Formula & Case & Theory & Remark & Transition level above valence band of 4H-SiC (+1/0) [eV] & Transition level above valence band of 4H-SiC (0/-1) [eV] \\
\hline
substitutional C on the Si site with added H near the SiO$_{2}$/4H-SiC{0001} interface & 3.2 Å deep in 4H-SiC, interface 1, Si-face (0001) 4H-SiC/SiO$_{2}$ & DFT (r2SCAN) & one site in one model; the passivant doesn't stay bonded at the defect; the same calculation in HSE06 missed its lab check & 1.10 & 1.82 \\